At the PBEsol level, Y2NS (R3m, No. 160) shows a lowest optical phonon at the zone centre (negative if imaginary) of 152.1 cm⁻¹, a resistivity from phonons at 300 K (in the basal plane) of 27.35 μΩ cm, a resistivity from phonons at 300 K (along c) of 131.9 μΩ cm, an electron-phonon coupling constant λ of 0.373 and an electrons' mean free path at 300 K of 5.119 nm.

According to HSE06, SnN (P-62m, No. 189) has a lowest optical phonon at the zone centre (negative if imaginary) of 74.59 cm⁻¹.